MoO3 [P63/m] (at 600 K) was studied in DFT (r2SCAN), where its median free path (heat carriers) equals 7.6 nm, its median speed (heat carriers) equals 2.7 km/s and its median lifetime (heat carriers) equals 3.1 ps.
monoclinic La₂ScRhO₆ [P2₁/c] (at 600 K) was studied in DFT (r2SCAN), where its frequency below which heat is carried in 100 nm grains (50%) equals 60 cm-1 and its frequency below which heat is carried in 100 nm grains (90%) equals 201 cm-1.
Positive charge carriers (holes) in tetragonal Al₂S₃ [I4₁/amd] was studied in r2SCAN + SOC, where its Seebeck coefficient at 600 K (doping 1e+18 per cm³) equals 682 μV/K, its Seebeck coefficient at 600 K (doping 1e+19 per cm³) equals 483 μV/K, its Seebeck coefficient at 600 K (doping 1e+20 per cm³) equals 284 μV/K and its Seebeck coefficient at 600 K (doping 1e+21 per cm³) equals 75 μV/K.
Within r2SCAN+U, trigonal Cu₂CoCrO₄ [P3̄m1] is found to have a formation energy of -1.39 eV/atom.